First-principles data

- VN (P-6m2), Pd migration by the vacancy mechanism, on V's site, paired with a vacancy of V: DFT (r2SCAN) (remark: not checked against measurements; a structure wasn't relaxed in its final electronic state) vacancy–solute binding energy, positive for attraction 0.81 eV
- cassiterite (tin(IV) oxide), Al_Sn center, neutral charge state, 1 unpaired electron, defect concentration 1 × 10²⁰ cm⁻³: PBEsol (partly with r2SCAN force constants) + T-matrix and Boltzmann transport (remark: the same calculation in r2SCAN missed its lab check; leaves out scattering by the defect's spin or reorientation; sensitive to a small gap between the defect's levels) average phonon-defect relaxation rate 1/τ at 1.5 THz, force-constant change only 2.5 ns⁻¹, average phonon-defect relaxation rate 1/τ at 2 THz, force-constant change only 8.2 ns⁻¹, average phonon-defect relaxation rate 1/τ at 3 THz, force-constant change only 73 ns⁻¹, average phonon-defect relaxation rate 1/τ at 4 THz, force-constant change only 77 ns⁻¹, average phonon-defect relaxation rate 1/τ at 6 THz, force-constant change only 100 ns⁻¹, average phonon-defect relaxation rate 1/τ at 8 THz, force-constant change only 150 ns⁻¹
- isolated H adatom on Ir(100): RPBE (remark: not checked against measurements) ΔE_ads from the free atom (negative = exothermic) -2.803 eV
- rhombohedral LaAlO3 (R-3c), Hf on Al's site next to a vacancy of La, charge -2, atom: O with 1 Al at 1.81 Å, 1 Hf at 1.97 Å and 3 La at 2.71 to 2.78 Å, 2.0 Å from the defect: PBEsol ΔSCF on r2SCAN geometries (remark: such values missed their lab check) change in oxygen 1s binding energy from its perfect-crystal value -0.18 eV
- N2H4/GaAs(110) adsorption system with a bare substrate, intact molecule, surface coverage 0.74 nm^-2: r2SCAN+rVV10 deformation energy of the substrate 0.16 eV, ΔE_def of the adsorbate 0.01 eV, adsorbate-surface interaction energy relative to the deformed fragments -1.63 eV, nonlocal vdW term of the adsorption energy -0.18 eV, ΔZPE of adsorption 0.08 eV, highest harmonic vibrational frequency of the adsorbate 3522 cm-1
- non-crystalline In-Ga oxide of metal composition In:Ga = 1:1, O atom (bonded to 3 In and 1 Ga; 2.99 Å from the defect) at interstitial H (charge -1; as H on metal; nearest metals In at 1.8 Å, Ga at 2.9 Å, Ga at 3.0 Å, Ga at 3.2 Å and Ga at 3.3 Å): LAK on r2SCAN geometries (remark: such values missed their lab check; a learned potential made the glass; usually not the lowest form at this charge) ¹⁷O C_Q -0.56 MHz
- excess Hf atom in non-crystalline W39Si23N38, relaxed from the largest voids, site-averaged: RPBE on r2SCAN geometries (remark: not checked against measurements; a learned potential made the glass; the glass settled further at some sites; an estimate, as the glass settled further at some sites) solution energy referenced to bulk Hf -1.58 eV
- Ge_Ga defect near the interface of Si3N4 with the polar faces of GaN, d = 3.2 Å into GaN, interface 1: Ga-polar GaN(0001)/Si3N4: HISS (remark: one site in one model; shallow levels aren't counted) energetically favoured charge state with EF at the top of the GaN valence band 1 e, thermodynamically stable charge state at EF = E_CBM in GaN -1 e